Crystal & System & Functional & Remark & Segregation energy at the most stable site, relative to a substitutional site in bulk Ir (negative = favorable segregation) [eV] \\
\hline
O at the fcc Ir Σ5 (310)[001] symmetric tilt GB & 0.94 nm² per solute atom & r²SCAN & this method missed its lab check & -1.51 \\